Calculated properties

1. SiH2(NHtBu)2 adsorbed on bare Ge(100), with buckled dimers (p(2×2)), molecularly adsorbed at 0.39 per nm²: rev-vdW-DF2//r2SCAN+rVV10 (remark: the same calculation in r2SCAN+rVV10 missed its lab check) adsorption energy (negative if bound) -1.08 eV
2. MoCl5 adsorbed on amorphous SiO2 with 4.1 Si-CH3 per nm², coverage 0.69 per nm², intact: rev-vdW-DF2//r2SCAN+rVV10 (remark: not checked against measurements; one small patch, and a learned potential made the glass) adsorption energy (negative if bound) -0.48 eV
3. pyridine adsorbed on hydroxylated α-Al2O3(0001), with 15.3 bridging OH per nm², molecularly adsorbed at 0.73 per nm²: RPA@PBEsol//r2SCAN+rVV10 (remark: not checked against measurements) adsorption energy (negative if bound) -0.41 eV
4. MgCp2 adsorbed on bare β-Ga2O3(010), molecularly adsorbed at 0.73 per nm²: ωB97M-V//r2SCAN+rVV10 (remark: not checked against measurements; partly dissociated, with a bond stretched by over 18%; the surface is metastable, as it has a lower form) adsorption energy (negative if bound) -3.32 eV
5. AlMe3 adsorbed on Si(100)-(2×1), with one F on each dimer atom, coverage 0.85 per nm², intact: RPA@PBEsol//r2SCAN+rVV10 (remark: not checked against measurements; counts from the monomer, though the vapour can be largely dimers; at best metastable, as a reacted form is lower in r2SCAN+rVV10) adsorption energy (negative if bound) -0.37 eV
6. acetylacetone (enol) adsorbed on aminated monoclinic HfO2(001), with 3.8 bridging NH2 and 3.8 bridging OH per nm², coverage 0.95 per nm², intact: r2SCAN+rVV10 (remark: not checked against measurements; the surface is metastable, as it has a lower form; at best metastable, as a reacted form is lower in r2SCAN+rVV10) adsorption energy (negative if bound) -0.82 eV
7. SiI₂ on Si-terminated Mo₅Si₃(110): RPBE//rev-vdW-DF2 (remark: the same calculation in rev-vdW-DF2 missed its lab check) adsorption energy (negative if bound) -1.84 eV, formation energy (against HI(g), SiH4(g) and H2(g)) -1.86 eV
8. adsorbed CHCOH on Cu(111): RPBE//rev-vdW-DF2 (remark: the same calculation in rev-vdW-DF2 missed its lab check) adsorption energy (negative if bound) -1.14 eV, formation energy (against CH4(g), H2O(g) and H2(g)) 4.50 eV
9. SiCl₂/β-Si₃N₄(0001) with 6.0 NH₂ and 6.0 NH per nm², molecularly adsorbed at 0.67 per nm²: RPBE-D3//r2SCAN+rVV10 (remark: not checked against measurements; at best metastable, as a reacted form is lower in r2SCAN+rVV10) adsorption energy (negative if bound) -1.54 eV
10. N₂H₄ adsorbed on Mo(110) with a precoverage of 2.7 CH₂CHCH₂ nm⁻², in-plane cell area 1.12 nm²: optB88-vdW//rev-vdW-DF2 (remark: the same calculation in rev-vdW-DF2 missed its lab check on clean surfaces) adsorption energy (negative if bound) -1.13 eV, change in adsorption energy from the clean surface (positive if weaker) 0.58 eV
11. NH₃ over chlorinated rutile TiO₂(110) bearing Cl at 2.6 nm⁻² in terminal and 2.6 nm⁻² in bridging sites, molecularly adsorbed at 0.87 per nm²: rev-vdW-DF2//r2SCAN+rVV10 (remark: not checked against measurements; depends on the slab's thickness) adsorption energy (negative if bound) -1.43 eV
12. IrF₄ adsorbate on the Al/Ir-terminated IrAl(110) facet: RPBE//rev-vdW-DF2 (remark: the same calculation in rev-vdW-DF2 missed its lab check) adsorption energy (negative if bound) -3.60 eV, formation energy (against Ir(s), HF(g) and H2(g)) 0.76 eV
13. N₂H₄ on Rh(111) in the presence of preadsorbed acac (1.3 ligands/nm²), 1.57 nm² cell, acac: acetylacetonate: rev-vdW-DF2 (remark: this method missed its lab check on clean surfaces) adsorption energy (negative if bound) -1.79 eV
14. SiF₃CH₃ adsorbed on C49 TiSi₂(021) with Si termination (a < c < b setting): r2SCAN+rVV10//rev-vdW-DF2 (remark: the same calculation in rev-vdW-DF2 missed its lab check) adsorption energy (negative if bound) -0.30 eV, formation energy (against CH4(g), SiH4(g), HF(g) and H2(g)) -4.42 eV
15. B₂H₆ on clean Ni(111), molecularly adsorbed at 1.20 per nm²: r2SCAN+rVV10 (remark: this method missed its lab check; at best metastable, as a reacted form is lower in r2SCAN+rVV10) adsorption energy (negative if bound) -1.07 eV
16. SF6 adsorbed on a free sheet of graphene, coverage 0.77 per nm², intact: r2SCAN+rVV10 (remark: not checked against measurements) adsorption energy (negative if bound) -0.25 eV
17. adsorbed TiCl₄ on fluorinated bixbyite-phase Y₂O₃(111) with a bridging F density of 3.1 nm⁻², molecularly adsorbed at 0.52 per nm²: RPBE-D3//r2SCAN+rVV10 (remark: not checked against measurements; partly dissociated, with a bond stretched by over 18%; a bond of the surface opens) adsorption energy (negative if bound) -1.90 eV
18. CH₃ on Al-terminated Al₃Ti(110): rev-vdW-DF2 (remark: this method missed its lab check) adsorption energy (negative if bound) -1.94 eV, formation energy (against CH4(g) and H2(g)) 0.52 eV
19. CH3 adsorbed on bare Ir(111), coverage 0.98 per nm², intact: vdW-DF2 (remark: the same calculation in r2SCAN+rVV10 missed its lab check) adsorption energy (negative if bound) -1.76 eV
20. CH₃CH₂CH₃ adsorbate on the Al/Rh-terminated RhAl(110) facet: r2SCAN+rVV10//rev-vdW-DF2 (remark: the same calculation in rev-vdW-DF2 missed its lab check) adsorption energy (negative if bound) -0.45 eV, formation energy (against CH4(g) and H2(g)) 1.06 eV
21. Hf(NEt2)4 adsorbed on Ru(0001), with a quarter layer of O in hcp hollows (2×2), molecularly adsorbed at 0.57 per nm²: r2SCAN+rVV10 (remark: not checked against measurements) adsorption energy (negative if bound) -3.16 eV
22. O₃ on the (0001) face of hydroxylated hexagonal La₂O₃ with 10.0 OH/nm², molecularly adsorbed at 0.83 per nm²: RPBE-D3//r2SCAN+rVV10 (remark: not checked against measurements; one of several forms of this termination; the surface is metastable, as it has a lower form) adsorption energy (negative if bound) -0.65 eV
23. ZrCp(NMe2)3 adsorbed on TiN(111), with a full layer of O in the places of the next N, and H on one O in three, molecularly adsorbed at 0.62 per nm²: vdW-DF2 (remark: not checked against measurements; an idealized termination; at best metastable, as a reacted form is lower in r2SCAN+rVV10) adsorption energy (negative if bound) -1.07 eV
24. AlH₂(CH₃) adsorbed on Al-terminated γ-TiAl(110): optB88-vdW//rev-vdW-DF2 (remark: the same calculation in rev-vdW-DF2 missed its lab check) adsorption energy (negative if bound) -1.94 eV, formation energy (against Al(s), CH4(g) and H2(g)) -0.54 eV